- hydroxylated monoclinic HfO2(-111), with 2.3 terminal OH and 2.3 bridging OH per nm², Hf atom (bonded to O and 11 C, and to O of the surface) of intact adsorbed Hf(MeCp)2Me(OMe), coverage 0.76 per nm²: r2SCAN ΔSCF on r2SCAN+rVV10 geometries (remark: its lab check passed, but had no case like this; its calibration, in a metal, may not carry over; less sure for a transition metal in a compound) core-level Hf 4f7/2 binding energy (from the vacuum level of the adsorbate-free surface, calibrated to one measured line) 21.06 eV